Ba$_3$B$_2$N$_4$ (P2$_1$2$_1$2$_1$, no. 19), holes in the valence band by HSE06 with spin–orbit coupling (remark: The holes are so heavy that they may hop rather than move in bands, which the calculation assumes) -> Seebeck coefficient at 300 K (doping 1e+18 per cm³) 747 μV/K, Seebeck coefficient at 300 K (doping 1e+19 per cm³) 548 μV/K, Seebeck coefficient at 300 K (doping 1e+20 per cm³) 351 μV/K, Seebeck coefficient at 300 K (doping 1e+21 per cm³) 156 μV/K
stibnite Sb$_2$S$_3$ (Pnma, no. 62), electron carriers by HSE06 with spin–orbit coupling -> Seebeck coefficient at 300 K (doping 1e+18 per cm³) -525 μV/K, Seebeck coefficient at 300 K (doping 1e+19 per cm³) -329 μV/K, Seebeck coefficient at 300 K (doping 1e+20 per cm³) -146 μV/K, Seebeck coefficient at 300 K (doping 1e+21 per cm³) -18 μV/K
tetragonal BaO$_2$ (I4/mmm, no. 139), holes in the valence band by r²SCAN with spin–orbit coupling -> Seebeck coefficient at 300 K (doping 1e+18 per cm³) 726 μV/K, Seebeck coefficient at 300 K (doping 1e+19 per cm³) 529 μV/K, Seebeck coefficient at 300 K (doping 1e+20 per cm³) 334 μV/K, Seebeck coefficient at 300 K (doping 1e+21 per cm³) 163 μV/K
CsSi(P2O7)F (P21), electrons by HSE06 with spin–orbit coupling -> Seebeck coefficient at 300 K (doping 1e+18 per cm³) -411 μV/K, Seebeck coefficient at 300 K (doping 1e+19 per cm³) -220 μV/K, Seebeck coefficient at 300 K (doping 1e+20 per cm³) -72 μV/K
dysprosium gold germanide (DyAuGe) (P6$_3$mc, no. 186), electron carriers by r²SCAN with spin–orbit coupling (remark: The undoped crystal's own electrons and holes change the coefficient by 10 μV/K or more up to 10²¹ per cm³ at 300 K, up to 10²¹ at 600 K and up to 10²¹ at 900 K, and the second set's often at heavier doping and lower temperature too. Those values hang on the overlap, and on giving electrons and holes the same relaxation time. r2SCAN can close a real gap. In the DFT code and without spin-orbit coupling, HSE06 gives these bands no gap) -> Seebeck coefficient at 300 K (doping 1e+18 per cm³) -33 μV/K, Seebeck coefficient at 300 K (doping 1e+19 per cm³) -34 μV/K, Seebeck coefficient at 300 K (doping 1e+20 per cm³) -47 μV/K, Seebeck coefficient at 300 K (doping 1e+21 per cm³) -68 μV/K
HfP2O6F2 (P-3m1), electrons by HSE06 with spin–orbit coupling -> Seebeck coefficient at 300 K (doping 1e+18 per cm³) -547 μV/K, Seebeck coefficient at 300 K (doping 1e+19 per cm³) -350 μV/K, Seebeck coefficient at 300 K (doping 1e+20 per cm³) -169 μV/K, Seebeck coefficient at 300 K (doping 1e+21 per cm³) -34 μV/K
Cd(C$_4$H$_3$N$_2$Cl)$_2$(SCN)$_2$ (P$\bar{1}$, no. 2), holes in the valence band by HSE06 with spin–orbit coupling (remark: The holes are so heavy that they may hop rather than move in bands, which the calculation assumes) -> Seebeck coefficient at 300 K (doping 1e+18 per cm³) 733 μV/K, Seebeck coefficient at 300 K (doping 1e+19 per cm³) 535 μV/K, Seebeck coefficient at 300 K (doping 1e+20 per cm³) 335 μV/K, Seebeck coefficient at 300 K (doping 1e+21 per cm³) 126 μV/K
SrGa$_2$O(BO$_3$)$_2$ (R32, no. 155), holes in the valence band by HSE06 with spin–orbit coupling (remark: The holes are so heavy that they may hop rather than move in bands, which the calculation assumes) -> Seebeck coefficient at 300 K (doping 1e+18 per cm³) 810 μV/K, Seebeck coefficient at 300 K (doping 1e+19 per cm³) 611 μV/K, Seebeck coefficient at 300 K (doping 1e+20 per cm³) 413 μV/K, Seebeck coefficient at 300 K (doping 1e+21 per cm³) 212 μV/K
wurtzite-stannite Cu$_2$MgSiS$_4$, holes in the valence band by r²SCAN with spin–orbit coupling -> Seebeck coefficient at 300 K (doping 1e+18 per cm³) 560 μV/K, Seebeck coefficient at 300 K (doping 1e+19 per cm³) 364 μV/K, Seebeck coefficient at 300 K (doping 1e+20 per cm³) 185 μV/K, Seebeck coefficient at 300 K (doping 1e+21 per cm³) 74 μV/K
davidlloydite (Zn$_3$(AsO$_4$)$_2$·4H$_2$O), electron carriers by HSE06 with spin–orbit coupling -> Seebeck coefficient at 300 K (doping 1e+18 per cm³) -385 μV/K, Seebeck coefficient at 300 K (doping 1e+19 per cm³) -196 μV/K, Seebeck coefficient at 300 K (doping 1e+20 per cm³) -60 μV/K
barium copper indium sulfide (BaCu$_3$InS$_4$) (Ama2, no. 40), electron carriers by HSE06 with spin–orbit coupling -> Seebeck coefficient at 300 K (doping 1e+18 per cm³) -323 μV/K, Seebeck coefficient at 300 K (doping 1e+19 per cm³) -144 μV/K, Seebeck coefficient at 300 K (doping 1e+20 per cm³) -40 μV/K
magnesium zinc sulfide (MgZnS$_2$) (R3m, no. 160), holes in the valence band by r²SCAN with spin–orbit coupling -> Seebeck coefficient at 300 K (doping 1e+18 per cm³) 607 μV/K, Seebeck coefficient at 300 K (doping 1e+19 per cm³) 410 μV/K, Seebeck coefficient at 300 K (doping 1e+20 per cm³) 227 μV/K, Seebeck coefficient at 300 K (doping 1e+21 per cm³) 91 μV/K